| Compound | Case | Theory | Remark | Result |
|---|---|---|---|---|
| MoO2Cl2 on GaN(0001), top Ga atoms three-quarters NH2-terminated and one-quarter NH3-terminated | associative (non-dissociative) adsorption at 0.95 nm⁻² | r2SCAN+rVV10 | the slab has an unscreened polarization field | shortest Mo-N bond length between adsorbate and surface 2.34 angstrom; shortest H···O hydrogen-bond distance (surface N-H donor) 1.94 angstrom; largest change in Mo-Cl bond length on adsorption 0.109 angstrom; largest change in Mo-O bond length on adsorption 0.019 angstrom |
| Mo/N-terminated β-Mo2N(001) with adsorbed MoI3 | - | rev-vdW-DF2 | some starts fell apart, so it may be short-lived | minimum adsorbate–surface Mo–N distance 1.94 angstrom; shortest adsorbate-surface Mo-Mo bond length 2.62 angstrom; minimum adsorbate–surface I–Mo distance 2.81 angstrom; longest intra-adsorbate Mo-I bond length 3.19 angstrom |